Relaxed structures from a DFT study of Cu on Ga's site at the perfect screw dislocation in GaAs (F-43m)

They can include metastable forms and reference structures, such as a clean host or a free molecule. Learned potentials proposed many of the starting structures, and made any amorphous part.

The defect in the dipole's cell (As288CuGa287, charge -2), relaxed in r2SCAN:
576
Lattice="21.2493 -19.6576 2.0034 20.655 19.6576 -2.0062 0 0 16.0337" pbc="T T T"
Ga 30.106 10.235 -0.973
As 27.773 9.475 -0.759
Ga 13.841 6.894 -0.673
As 13.843 9.346 -0.742
As 25.469 6.181 -0.564
Ga 16.157 10.181 -0.595
Ga 23.129 10.259 -0.569
As 16.152 12.635 -0.559
Ga 25.43 13.56 -0.595
As 18.515 6.123 -0.501
Ga 20.829 6.962 -0.484
As 20.814 9.419 -0.528
As 23.116 12.718 -0.508
Ga 18.46 13.477 -0.473
Ga 18.547 3.67 -0.355
As 18.436 15.93 -0.327
Ga 20.733 16.784 -0.298
Ga 40.722 0.4 0.023
As 20.657 19.233 -0.032
As 27.859 -0.362 0.056
Ga 5.787 0.487 0.111
Cu 29.937 0.637 0.082
As 25.706 -3.656 0.387
Ga 14.122 -2.952 0.382
As 5.686 2.927 0.383
Ga 35.945 3.592 0.429
Ga 28.019 -2.775 0.481
As 33.649 2.718 0.588
Ga 8.001 3.703 0.618
As 11.852 -3.879 0.693
As 8.008 6.168 0.732
As 30.4 -6.939 0.837
Ga 11.81 -6.295 0.772
Ga 31.282 6.95 0.902
As 10.334 9.409 0.983
As 31.289 9.413 0.982
As 9.458 -6.965 1.118
Ga 10.329 6.95 1.063
Ga 32.709 -6.132 1.191
Ga 28.973 3.815 1.233
As 28.937 6.251 1.206
Ga 12.665 10.188 1.212
As 32.69 -3.663 1.268
As 12.728 2.788 1.332
Ga 26.618 10.281 1.292
As 15.02 6.092 1.377
Ga 24.312 6.994 1.449
As 17.326 9.379 1.427
As 24.298 9.453 1.42
As 26.616 12.744 1.362
Ga 14.975 13.46 1.428
Ga 7.04 -2.764 1.526
Ga 15.034 3.635 1.524
As 21.996 6.153 1.528
Ga 17.336 6.923 1.479
Ga 19.64 10.217 1.476
As 19.626 12.672 1.525
Ga 21.935 13.515 1.521
As 4.739 -3.637 1.583
Ga 35.015 -2.916 1.577
As 26.669 2.901 1.575
As 10.712 -0.564 1.661
As 19.715 2.85 1.686
Ga 22.023 3.694 1.672
As 21.898 15.968 1.678
As 34.865 -0.476 1.888
Ga 12.946 0.372 1.919
Ga 26.596 0.424 1.937
As 17.503 -0.452 2.027
As 24.323 -0.399 2.001
Ga 2.277 0.44 2.003
Ga 19.799 0.402 1.976
Ga 37.185 0.366 1.995
As 6.957 -0.329 2.094
As 20 -16.808 2.292
Ga 22.3 -15.953 2.307
As 22.196 -3.693 2.289
Ga 17.571 -2.904 2.276
Ga 24.502 -2.838 2.324
As 22.278 -13.499 2.444
As 19.917 -6.99 2.442
Ga 22.228 -6.144 2.444
As 15.268 -3.75 2.404
As 37.151 2.809 2.384
Ga 4.529 3.735 2.405
Ga 17.611 -12.751 2.491
Ga 24.589 -12.659 2.516
As 17.613 -10.289 2.542
As 24.589 -10.203 2.545
Ga 19.925 -9.447 2.491
Ga 15.277 -6.205 2.539
As 15.3 -13.592 2.589
As 26.908 -6.903 2.602
As 29.263 -3.627 2.602
Ga 10.611 -2.911 2.613
Ga 30.034 0.513 2.584
Ga 26.902 -9.353 2.677
As 9.175 3.018 2.721
Ga 32.441 3.598 2.721
Ga 12.962 -9.477 2.76
As 12.967 -7.025 2.773
Ga 29.238 -6.079 2.783
As 32.464 6.079 2.83
Ga 30.111 10.245 3.038
Ga 9.075 0.613 3.066
As 11.523 6.113 3.136
As 33.913 -7.021 3.198
Ga 8.288 -6.098 3.187
As 30.102 2.932 3.18
Ga 11.524 3.647 3.23
Ga 31.558 -2.843 3.305
Ga 13.843 6.922 3.337
Ga 27.79 7.001 3.267
As 13.833 9.381 3.266
As 27.783 9.463 3.268
As 8.314 -3.626 3.361
As 25.471 6.185 3.448
Ga 16.153 10.195 3.412
Ga 23.125 10.251 3.441
As 16.143 12.649 3.446
Ga 25.426 13.55 3.406
As 18.508 6.111 3.507
Ga 20.822 6.954 3.521
As 20.81 9.411 3.479
As 23.114 12.709 3.498
Ga 18.453 13.486 3.535
As 36.21 -3.747 3.566
Ga 3.542 -2.831 3.646
As 16.221 2.811 3.588
Ga 25.506 3.724 3.56
Ga 38.508 -2.903 3.692
As 23.193 2.885 3.695
Ga 18.535 3.655 3.655
As 18.423 15.941 3.681
Ga 20.722 16.792 3.714
As 38.438 -0.453 3.94
As 27.941 -0.317 3.894
As 3.385 -0.392 3.988
As 20.955 -0.424 4.009
Ga 33.806 0.317 4.04
Ga 16.266 0.372 3.97
Ga 23.236 0.433 3.986
Ga 40.729 0.4 3.998
As 20.633 19.241 3.987
As 13.936 -0.481 4.071
Ga 5.651 0.443 4.074
As 31.538 -0.533 4.209
As 23.476 -16.769 4.286
Ga 18.804 -16.006 4.327
As 18.736 -3.728 4.295
Ga 21.038 -2.874 4.265
Ga 18.757 -6.182 4.44
As 25.695 -3.639 4.39
Ga 14.077 -2.926 4.39
Ga 27.997 -2.74 4.434
As 5.707 2.912 4.393
As 18.792 -13.547 4.473
As 25.759 -13.47 4.526
Ga 21.102 -12.7 4.457
As 21.099 -10.243 4.497
Ga 23.414 -9.398 4.533
As 16.448 -7.025 4.528
As 23.408 -6.942 4.473
Ga 35.947 3.612 4.454
Ga 14.126 -12.777 4.638
Ga 16.447 -9.482 4.564
Ga 25.725 -6.092 4.562
As 33.649 2.758 4.632
Ga 28.073 -12.645 4.698
As 14.138 -10.319 4.711
As 28.076 -10.195 4.704
As 11.743 -3.66 4.679
Ga 7.995 3.839 4.679
As 30.413 -6.957 4.85
Ga 11.757 -6.147 4.774
As 7.987 6.26 4.756
Ga 30.403 -9.406 4.935
Ga 31.279 6.918 4.899
As 10.339 9.419 4.993
As 31.284 9.388 4.982
As 9.449 -6.946 5.136
Ga 10.334 6.964 5.069
Ga 32.761 -6.255 5.194
As 28.964 6.128 5.221
Ga 12.666 10.195 5.249
As 32.782 -3.842 5.257
Ga 28.983 3.639 5.304
Ga 26.607 10.287 5.295
As 12.721 2.737 5.37
As 15.015 6.074 5.38
As 17.325 9.375 5.429
As 24.294 9.447 5.43
As 26.599 12.742 5.373
Ga 7.059 -2.807 5.5
Ga 15.031 3.61 5.539
As 21.99 6.154 5.536
Ga 17.332 6.916 5.486
Ga 24.305 6.987 5.459
Ga 19.64 10.216 5.481
As 19.63 12.674 5.527
Ga 14.979 13.454 5.451
Ga 21.941 13.519 5.525
As 4.745 -3.653 5.582
Ga 35.053 -2.942 5.587
As 26.65 2.908 5.586
Ga 9.04 0.559 5.673
As 19.715 2.849 5.692
Ga 22.024 3.698 5.675
As 21.911 15.976 5.677
As 35.091 -0.498 5.934
Ga 26.766 0.462 5.869
As 17.496 -0.461 5.977
As 6.831 -0.386 6.024
As 24.445 -0.381 6.002
Ga 2.27 0.441 6.045
Ga 19.78 0.399 5.957
Ga 37.337 0.365 6.007
Ga 12.851 0.332 6.134
As 19.997 -16.809 6.293
Ga 22.298 -15.96 6.308
As 22.21 -3.683 6.305
Ga 17.56 -2.91 6.271
Ga 24.518 -2.823 6.34
As 22.281 -13.504 6.449
As 15.26 -3.762 6.385
As 37.178 2.805 6.384
Ga 4.525 3.734 6.386
Ga 17.613 -12.743 6.502
Ga 24.592 -12.659 6.524
Ga 19.928 -9.44 6.502
As 19.924 -6.983 6.455
Ga 15.272 -6.217 6.534
Ga 22.237 -6.137 6.456
As 15.302 -13.58 6.609
As 17.616 -10.283 6.556
As 24.588 -10.205 6.552
As 26.904 -6.92 6.605
As 29.236 -3.634 6.586
Ga 12.954 -9.49 6.732
Ga 26.907 -9.375 6.679
As 12.955 -7.031 6.72
As 9.169 2.873 6.652
Ga 29.226 -6.085 6.778
Ga 10.608 -3.013 6.825
Ga 32.421 3.61 6.778
As 32.453 6.087 6.848
As 31.673 -0.563 6.986
Ga 30.106 10.226 7.04
As 10.695 -0.587 7.083
As 11.508 6.105 7.139
Ga 8.267 -6.107 7.207
Ga 31.577 -2.97 7.176
Ga 11.479 3.644 7.205
Ga 27.785 6.999 7.233
As 33.913 -7.014 7.26
As 30.117 2.829 7.323
Ga 13.841 6.892 7.34
As 13.844 9.344 7.268
As 27.777 9.455 7.254
As 8.27 -3.648 7.401
Ga 16.158 10.18 7.42
Ga 23.127 10.259 7.448
Ga 25.429 13.562 7.419
As 18.514 6.123 7.515
As 25.473 6.173 7.453
Ga 20.828 6.962 7.532
As 20.812 9.419 7.488
As 16.155 12.633 7.454
As 23.114 12.718 7.508
Ga 18.462 13.477 7.542
As 36.212 -3.754 7.598
Ga 3.558 -2.822 7.646
As 16.245 2.817 7.604
Ga 25.502 3.713 7.602
Ga 38.507 -2.906 7.715
As 23.186 2.884 7.701
Ga 18.547 3.67 7.662
As 18.44 15.93 7.686
Ga 20.736 16.786 7.717
Ga 33.781 0.298 7.919
As 38.444 -0.459 8.003
As 3.483 -0.378 8
As 20.938 -0.419 8
As 27.802 -0.387 7.992
Ga 16.429 0.38 7.976
Ga 23.241 0.432 7.956
Ga 40.722 0.401 8.033
As 20.659 19.235 7.98
As 14.186 -0.503 8.059
Ga 5.786 0.487 8.126
As 23.469 -16.765 8.296
Ga 18.818 -15.996 8.334
As 18.722 -3.721 8.3
Ga 21.028 -2.869 8.269
Ga 18.748 -6.177 8.447
As 25.703 -3.654 8.405
Ga 14.121 -2.954 8.399
Ga 30.029 0.516 8.401
As 5.685 2.927 8.399
Ga 35.966 3.601 8.45
As 18.8 -13.541 8.479
As 25.762 -13.468 8.537
Ga 21.108 -12.698 8.461
As 21.104 -10.242 8.504
Ga 23.417 -9.399 8.542
As 16.436 -7.017 8.538
As 23.41 -6.946 8.483
Ga 28.024 -2.804 8.49
Ga 16.439 -9.476 8.573
Ga 25.727 -6.104 8.57
As 33.669 2.73 8.627
Ga 8.001 3.701 8.635
Ga 14.119 -12.76 8.653
Ga 28.069 -12.624 8.741
As 14.119 -10.29 8.72
As 28.076 -10.176 8.73
As 11.851 -3.882 8.709
As 8.008 6.166 8.749
Ga 11.808 -6.299 8.788
Ga 30.41 -9.398 8.947
As 30.408 -6.939 8.854
Ga 31.287 6.945 8.918
As 10.335 9.405 9
As 31.289 9.409 8.996
As 9.457 -6.972 9.133
Ga 10.329 6.946 9.08
Ga 32.723 -6.15 9.219
As 28.942 6.244 9.225
Ga 12.67 10.171 9.229
As 32.711 -3.681 9.305
As 12.727 2.787 9.348
Ga 28.971 3.814 9.296
Ga 26.618 10.28 9.298
As 15.019 6.092 9.392
As 17.326 9.378 9.443
As 24.299 9.45 9.435
As 26.615 12.744 9.374
Ga 14.984 13.447 9.448
Ga 7.039 -2.764 9.542
Ga 15.033 3.635 9.54
As 21.997 6.152 9.544
Ga 17.336 6.922 9.495
Ga 24.313 6.989 9.466
Ga 19.639 10.217 9.493
As 19.626 12.672 9.542
Ga 21.934 13.516 9.537
As 4.738 -3.635 9.598
Ga 35.036 -2.929 9.603
As 26.675 2.9 9.604
As 10.71 -0.565 9.676
As 19.718 2.85 9.703
Ga 22.027 3.694 9.69
As 21.899 15.969 9.694
As 34.93 -0.485 9.943
Ga 12.944 0.372 9.936
Ga 26.631 0.428 9.949
As 17.506 -0.452 10.045
As 24.352 -0.395 10.017
Ga 2.278 0.441 10.017
Ga 19.804 0.402 9.996
Ga 37.235 0.371 10.025
As 6.955 -0.328 10.11
As 20.002 -16.806 10.304
Ga 22.302 -15.951 10.321
As 22.201 -3.689 10.307
Ga 17.571 -2.903 10.293
Ga 24.509 -2.835 10.348
As 15.268 -3.751 10.421
As 37.171 2.814 10.402
Ga 4.529 3.735 10.421
As 22.28 -13.497 10.459
Ga 17.616 -12.746 10.508
Ga 24.591 -12.656 10.532
Ga 19.928 -9.443 10.507
As 19.921 -6.987 10.458
Ga 22.232 -6.141 10.462
As 15.305 -13.587 10.608
As 17.616 -10.286 10.559
As 24.592 -10.199 10.562
As 26.913 -6.898 10.621
Ga 15.276 -6.206 10.555
As 29.273 -3.615 10.631
Ga 10.61 -2.912 10.628
Ga 26.906 -9.35 10.694
As 9.174 3.017 10.737
Ga 12.962 -9.48 10.775
As 12.966 -7.027 10.789
Ga 29.247 -6.08 10.8
Ga 32.479 3.633 10.76
As 32.475 6.104 10.855
Ga 30.04 0.614 10.962
Ga 9.073 0.612 11.083
Ga 30.112 10.25 11.051
As 33.926 -7.043 11.218
Ga 8.288 -6.099 11.201
Ga 11.524 3.645 11.247
As 11.523 6.111 11.154
As 30.132 3.028 11.276
Ga 27.784 7.018 11.278
As 13.835 9.375 11.287
As 27.781 9.475 11.276
As 8.313 -3.626 11.376
Ga 31.588 -2.903 11.358
Ga 13.844 6.917 11.355
Ga 16.155 10.189 11.431
Ga 25.426 13.551 11.42
As 18.507 6.112 11.523
As 25.474 6.181 11.465
Ga 20.822 6.954 11.538
As 20.81 9.412 11.495
Ga 23.125 10.251 11.455
As 16.147 12.643 11.467
As 23.114 12.709 11.513
As 36.228 -3.761 11.585
As 16.22 2.812 11.604
Ga 25.512 3.718 11.601
Ga 18.456 13.483 11.554
Ga 38.523 -2.907 11.711
Ga 3.541 -2.83 11.662
As 23.197 2.886 11.714
Ga 18.535 3.656 11.67
As 18.427 15.938 11.703
Ga 20.725 16.791 11.733
As 38.466 -0.456 11.968
As 3.384 -0.39 12.004
As 20.97 -0.421 12.024
As 27.921 -0.319 11.95
Ga 16.266 0.373 11.986
Ga 23.258 0.436 12.01
Ga 40.75 0.402 12.018
As 20.639 19.24 12.012
As 13.936 -0.48 12.087
Ga 5.65 0.444 12.09
Ga 33.913 0.367 12.072
As 23.476 -16.768 12.301
Ga 18.82 -16 12.343
As 18.739 -3.724 12.311
Ga 21.042 -2.871 12.283
As 31.694 -0.582 12.322
As 25.703 -3.63 12.413
Ga 14.077 -2.924 12.406
As 5.706 2.912 12.41
As 18.798 -13.541 12.489
As 25.758 -13.47 12.543
Ga 21.108 -12.695 12.473
As 21.103 -10.238 12.513
Ga 23.418 -9.393 12.549
As 16.451 -7.02 12.545
As 23.412 -6.937 12.49
Ga 18.76 -6.178 12.456
Ga 28.016 -2.757 12.485
Ga 35.976 3.626 12.471
Ga 16.453 -9.476 12.581
Ga 25.729 -6.086 12.581
Ga 14.14 -12.764 12.659
Ga 28.072 -12.647 12.714
As 14.143 -10.309 12.729
As 28.075 -10.197 12.721
As 11.743 -3.658 12.695
As 33.681 2.786 12.665
Ga 7.994 3.838 12.695
Ga 11.757 -6.145 12.789
As 7.986 6.259 12.772
As 30.41 -6.961 12.87
Ga 31.283 6.946 12.924
Ga 30.402 -9.412 12.951
As 10.338 9.417 13.01
As 31.288 9.41 12.999
As 9.449 -6.942 13.149
Ga 10.333 6.962 13.086
Ga 32.766 -6.293 13.211
As 28.956 6.193 13.24
As 32.808 -3.887 13.284
Ga 12.666 10.188 13.269
Ga 26.605 10.292 13.309
As 12.721 2.737 13.387
Ga 28.983 3.734 13.387
As 15.015 6.074 13.399
As 17.326 9.374 13.449
As 24.294 9.449 13.444
As 26.599 12.745 13.388
Ga 7.059 -2.807 13.516
Ga 17.332 6.915 13.504
Ga 24.305 6.989 13.475
Ga 19.641 10.215 13.499
As 19.631 12.673 13.546
Ga 14.978 13.45 13.468
Ga 21.942 13.519 13.542
As 4.745 -3.652 13.597
Ga 35.071 -2.954 13.6
As 26.666 2.914 13.621
Ga 15.031 3.61 13.557
As 21.991 6.155 13.551
Ga 9.039 0.56 13.69
As 19.713 2.85 13.706
Ga 22.022 3.699 13.692
As 21.912 15.975 13.696
As 17.499 -0.459 13.99
As 35.131 -0.512 13.959
As 6.83 -0.385 14.041
As 24.462 -0.373 14.029
Ga 19.783 0.4 13.969
Ga 37.366 0.369 14.033
Ga 26.799 0.467 13.983
Ga 2.274 0.441 14.066
Ga 12.851 0.332 14.151
As 20.004 -16.808 14.312
Ga 22.303 -15.958 14.326
As 22.214 -3.678 14.321
Ga 17.562 -2.907 14.286
As 15.261 -3.757 14.401
Ga 24.523 -2.817 14.367
As 37.187 2.806 14.406
Ga 4.525 3.734 14.404
As 22.283 -13.503 14.466
Ga 17.623 -12.735 14.519
Ga 24.593 -12.658 14.542
Ga 19.933 -9.436 14.519
As 19.927 -6.979 14.471
Ga 15.276 -6.211 14.55
Ga 22.239 -6.133 14.473
As 15.315 -13.568 14.628
As 17.621 -10.276 14.572
As 24.587 -10.205 14.569
As 26.9 -6.922 14.624
As 29.233 -3.636 14.615
Ga 12.959 -9.478 14.749
Ga 26.906 -9.376 14.696
As 12.958 -7.022 14.736
As 9.169 2.874 14.669
Ga 29.22 -6.086 14.796
Ga 10.609 -3.011 14.842
Ga 32.401 3.664 14.802
As 31.545 -0.545 14.893
As 32.47 6.128 14.865
As 10.695 -0.586 15.1
Ga 8.267 -6.105 15.223
Ga 31.585 -2.955 15.154
Ga 11.479 3.645 15.222
As 11.508 6.106 15.157
As 33.913 -7.024 15.283
As 30.137 2.861 15.307
Ga 27.777 7.027 15.263
As 8.27 -3.647 15.417
As 36.211 -3.759 15.62
As 16.244 2.817 15.621
Ga 25.495 3.719 15.62
Ga 38.506 -2.908 15.734
Ga 3.559 -2.824 15.664
As 23.18 2.886 15.716
Ga 33.713 0.284 15.855
As 38.446 -0.462 16.033
As 3.485 -0.379 16.02
As 20.932 -0.418 16.013
Ga 16.43 0.381 15.99
Ga 23.233 0.433 15.97
As 14.187 -0.501 16.075
As 23.47 -16.765 16.316
As 18.723 -3.718 16.316
Ga 21.028 -2.867 16.285
Ga 18.825 -15.995 16.354
As 18.802 -13.54 16.498
Ga 21.109 -12.698 16.479
As 21.103 -10.243 16.522
As 23.406 -6.949 16.5
Ga 18.751 -6.173 16.464
As 25.761 -13.469 16.555
Ga 16.446 -9.466 16.59
Ga 23.415 -9.401 16.559
As 16.44 -7.009 16.554
Ga 25.72 -6.102 16.588
Ga 14.131 -12.737 16.67
As 14.128 -10.273 16.737
As 28.075 -10.177 16.746
Ga 28.068 -12.624 16.758
Ga 30.408 -9.397 16.962
